Simulation summary

With DFT-PBEsol, we obtain for ordered HgS0.5Se0.5 (space group P-4m2) a polycrystalline shear modulus in the Voigt-Reuss-Hill approximation of 14.43 GPa, an E_Hill of 39.82 GPa, a second-order elastic constant C11 of 81.54 GPa, a second-order elastic constant C12 of 34.66 GPa, a second-order elastic constant C13 of 50.17 GPa and a second-order elastic constant C33 of 66.01 GPa.
Calculations on HfCdSi2O7 (space group C2) with SevenNet-0 (machine-learned potential) yield a polycrystalline shear modulus in the Voigt-Reuss-Hill approximation of 55.50 GPa, an E_Hill of 147.9 GPa, a νH of 0.333, a polycrystalline longitudinal sound velocity of 6.333 km/s, an isotropic aggregate VS of 3.171 km/s and a Debye temperature derived from elastic moduli of 455.7 K.
Calculations on 2H-cadmium(II) iodide (space group P-3m1) with r2SCAN+rVV10 yield a polycrystalline shear modulus in the Voigt-Reuss-Hill approximation of 9.18 GPa, an E_Hill of 23.65 GPa and an energy difference ΔE with respect to the R-3m phase of 0.15 meV atom⁻¹. In the lab, CdI2 (P-3m1) shows a shear modulus of 8.51 GPa (CdI2 type, 298 K, Hill average from single-crystal constants, Brillouin scattering).
With MACE-MPA-0 (machine-learned potential), we obtain for ordered Si0.5Ge0.5 (space group P63/mmc) a polycrystalline shear modulus in the Voigt-Reuss-Hill approximation of 21.51 GPa, an E_Hill of 59.01 GPa, an energy difference ΔE with respect to the Imm2 phase of 337.2 meV atom⁻¹, a νH of 0.372, a polycrystalline longitudinal sound velocity of 4.810 km/s and an isotropic aggregate VS of 2.175 km/s.
With PET-OMAD-S (machine-learned potential), we obtain for Hg5Se2Te3 (space group Cm) a polycrystalline shear modulus in the Voigt-Reuss-Hill approximation of 12.57 GPa and an E_Hill of 34.38 GPa.
Calculations on Pb2TiZrO6 (space group P4/mmm) with SevenNet-0 (machine-learned potential) yield a polycrystalline shear modulus in the Voigt-Reuss-Hill approximation of 74.56 GPa, an E_Hill of 194.2 GPa, a second-order elastic constant C11 of 261.6 GPa, a second-order elastic constant C12 of 127.3 GPa, a second-order elastic constant C13 of 104.3 GPa and a second-order elastic constant C33 of 281.3 GPa. When PbZr0.5Ti0.5O3 (alloy) is measured, the shear modulus is 30 GPa (ceramic, sample possibly porous).
Calculations on zirconium diselenide (space group P-3m1) with PBE+D3(BJ) yield a polycrystalline shear modulus in the Voigt-Reuss-Hill approximation of 26.58 GPa, an E_Hill of 63.79 GPa, a second-order elastic constant C11 of 110.4 GPa, a second-order elastic constant C12 of 22.00 GPa, a second-order elastic constant C13 of 8.66 GPa and a second-order elastic constant C33 of 48.50 GPa.
With SevenNet-l3i5 (machine-learned potential), we obtain for ordered InGa0.5Al0.5O3 (space group R3) a polycrystalline shear modulus in the Voigt-Reuss-Hill approximation of 77.76 GPa, an E_Hill of 201.1 GPa, a second-order elastic constant C11 of 317.4 GPa, a second-order elastic constant C12 of 143.8 GPa, a second-order elastic constant C13 of 86.24 GPa and a second-order elastic constant C33 of 228.6 GPa.